DFT results

With PBEsol+D3, we obtain for Ag1 Ba1 Bi1 Sr1 [F$\bar{4}$3m, #216] (P = 2 GPa) (remark: without LO-TO splitting) a highest Γ-point phonon frequency of 113 cm^-1.
Calculations on Al2 As1 B3 N4 [Imm2, #44] with r2SCAN yield an isotropic shear modulus μ (Hill approximation) of 172.6 GPa, a polycrystalline Young's modulus (Hill) of 415.3 GPa, a Poisson's ratio (Hill) of 0.203, an estimated Vickers hardness (empirical correlation) of 26.07 GPa and a polycrystalline P-wave velocity of 10.81 km/s.
Calculations on Cd5ZnS4Se2 [P3m1] with Stillinger-Weber (force field) yield an elastic stiffness constant C$_{44}$ of 33.42 GPa, a Poisson's ratio (Hill) of 0.259, a polycrystalline P-wave velocity of 4.726 km/s, a polycrystalline shear wave velocity of 2.695 km/s and a θ$_D$ from the mean sound velocity of 305.9 K.
Calculations on Cs1 I3 K2 [P$\bar{3}$m1, #164] with LDA (remark: doubtful: it includes the strain energy of another functional's geometry) yield a formation energy of -1.75 eV per atom.
With evGW0@r2SCAN, we obtain for As2 Br1 I1 Zn4 [I$\bar{4}$, #82] ((100) plane strained biaxially by -0.8%) a calculated lowest direct band-gap energy E$_{dir}$ of 2.500 eV.
Calculations on Ir2SnGeSe8 [P-1] with r2SCAN+D3(BJ) yield an average volume per atom of 22.4 Å³/atom.
Calculations on As1 Ga2 In2 P3 [R3m, #160] with TM yield an average volume per atom of 23.3 Å³/atom.
With MACE-MPA-0+D3(BJ) (machine-learned potential), we obtain for Br2 Ca1 Cl1 Cs1 [Cmmm, #65] (remark: doubtful) an energy of mixing ΔE$_{mix}$ (reference states: CsCaCl$_3$ and CsCaBr$_3$, both in space group P4/mbm) of 1.059 meV/atom.
With PET-OMat-S+D3(BJ) (machine-learned potential), we obtain for As1 O6 Sb1 Sc2 [R3m, #160] ((10$\bar{1}$0) plane strained biaxially by -1.6%) an average volume per atom of 14.4 Å³/atom.
With optB88-vdW, we obtain for Al3 Ca2 [Fdd2, #43] an average volume per atom of 24.5 Å³/atom.
Calculations on Al2 N5 Sc3 [R$\bar{3}$m, #166] with BEEF-vdW yield a formation energy of -1.54 eV per atom.
Calculations on La1 Mg3 Y2 [P4/mmm, #123] (constrained to the Mg$_3$Y$_2$Sc lattice) with MACE-MPA-0 (machine-learned potential) yield a softest optical mode frequency at q = 0 (negative if unstable) of 79.30 cm^-1.
Calculations on Be3 Hg2 Se3 Te2 [Cm, #8] with PET-OMat-S (machine-learned potential) yield an average volume per atom of 24.1 Å³/atom.
Calculations on Mg2SiSe4 [Fd-3m] with PBEsol (remark: doubtful: the gap is so narrow that the bands may be crossed or inverted) yield a calculated lowest direct band-gap energy E$_{dir}$ of 0.059 eV.
With PBEsol, we obtain for Cd3 S4 Sn1 [I$\bar{4}$2m, #121] (constrained to the Cd$_3$SnSe$_4$ lattice) a softest optical mode frequency at q = 0 (negative if unstable) of 58.80 cm^-1, a mean electronic dielectric constant ε$_∞$ of 6.947 and a mean long-wavelength refractive index of 2.636.
Calculations on S4 Sn1 Zn2 [I$\bar{4}$2m, #121] with evGW0@PBEsol yield a calculated bandgap energy of 3.11 eV.